First-principles data

ωB97X-D3(BJ) gives the gas-phase protolysis WH2Cp2 + H2O2 → WH(OOH)Cp2 + H2 a W-H distance (reacting bond in the first reactant) of 1.70 Å, a W-H Mayer bond order (reacting bond in the first reactant) of 0.90, a Hirshfeld charge on the W in the first reactant of 0.17 e, a H-O distance (reacting bond in the second reactant) of 0.97 Å and a H-O Mayer bond order (reacting bond in the second reactant) of 0.98.

ωB97X-D3(BJ) predicts that the gas-phase protolysis WH(CH3O)Cp2 + CH3OH → W(CH3O)2Cp2 + H2 has a W-H distance (reacting bond in the first reactant) of 1.69 Å, a W-H Mayer bond order (reacting bond in the first reactant) of 0.90, a Hirshfeld charge on the W in the first reactant of 0.33 e, a H-O distance (reacting bond in the second reactant) of 0.96 Å and a H-O Mayer bond order (reacting bond in the second reactant) of 0.98.

ωB97X-D3(BJ) predicts that the transition state of the gas-phase protolysis WH2Cp2 + CH3CH2OH → WH(CH3CH2O)Cp2 + H2 (singlet path) has a W-H distance (breaking bond) of 2.39 Å, a W-H Mayer bond order (breaking bond) of 0.38, a H-O distance (breaking bond) of 1.23 Å, a H-O Mayer bond order (breaking bond) of 0.37, a W-O distance (forming bond) of 2.58 Å and a W-O Mayer bond order (forming bond) of 0.32.